DFT results

TiTe<sub>2</sub> (titanium telluride), 2D sheet; DFT-PBE; electronic DOS in a window of about ±0.2 eV centered on the Fermi energy: 0.480 states/eV per atom; in-plane ⟨Y<sub>2D</sub>⟩: 41.01 N/m